We ran LAK on Li$_2$AgIn (No. 216) (r2SCAN-optimized geometry) and found that its specific Sharvin conductance, (001) plane is 0.780 ×10¹⁵ S/m², its specific Sharvin conductance, (110) plane is 0.759 ×10¹⁵ S/m² and its specific Sharvin conductance, (111) plane is 0.784 ×10¹⁵ S/m².
We ran ωB97M-V//PBE0-D3(BJ) on the gas-phase reaction In(NEtMe) → InH + MeN=CHMe (remark: not checked against measurements) and found that its reaction enthalpy at 298 K is 123.1 kJ mol⁻¹, its reaction free energy at 298 K and 1 bar is 80 kJ mol⁻¹, its reaction free energy at 500 K and 1 bar is 50 kJ mol⁻¹ and its reaction free energy at 700 K and 1 bar is 19 kJ mol⁻¹.